Simulation summary

formula, theory, Stark shift ΔE_g [meV], SiO₂-equivalent thickness of the total gate capacitance [nm]
H|Ge1Si1|Cl at −2.5% strain with 20×10¹² holes per cm², "Quantum ESPRESSO (PBE, charged gate)", 41, 1.67